Computed values

A (0 1 0) slab of K₃Na₂I₅ (potassium sodium iodide) (#71) (13.7 Å thin film) was studied in r2SCAN, where its surface energy per unit area equals 0.10 J m-2.

Within HSEsol, a (001)-oriented film of silver nickelate (AgNiO₂) (thickness t ≈ 7 Å (ordered-cell indices), Au substitution at the outermost Ag sites) (remark: doubtful: this k-mesh is coarse for a metal) is found to have a work function Φ of 5.65 eV.